Q: What does hybrid DFT (HSE06) give for gallium on the hafnium site near the interface of a-HfO2 on a-InGaZn4O7 (1.0 Å from interface 1 in a-HfO2, coordinated by 7 O) (remark: one site in one model; a metastable level; includes a wider rearrangement of the stack; involves a charge at which the stack's own anions bond to each other; not converged with the cell's size; this method missed its lab check)?
A: The transition level above valence band of amorphous InGaZn4O7 (+1/0) is 2.37 eV, the transition level below conduction band of amorphous InGaZn4O7 (+1/0) is 0.10 eV, the transition level above valence band of amorphous HfO2 (+1/0) is 2.10 eV and the transition level below conduction band of amorphous HfO2 (+1/0) is 3.45 eV.

Q: What does HISS give for Zn on Al's site near the interface of amorphous Al2O3 on amorphous InGaZn4O7 (5.1 Å into the amorphous Al2O3 from interface 2, at a site bonded to 5 O) (remark: one site in one model; includes a wider rearrangement of the stack; involves a charge at which the stack's own anions bond to each other; not converged with the cell's size; the same calculation in HSE06 missed its lab check)?
A: The transition level above valence band of amorphous InGaZn4O7 (+1/-1) is 2.11 eV.